Simulation summary

Q: What does rev-vdW-DF2 on r2SCAN+rVV10 geometries give for one CO molecule in normal-density amorphous SiO$_{2}$ generated by bond switching (remark: not checked against measurements; the glass is a bond-switching model)?
A: The median over 5 cells of the minimum solution energy (relative to the free gas, negative if bound) is -0.27 eV.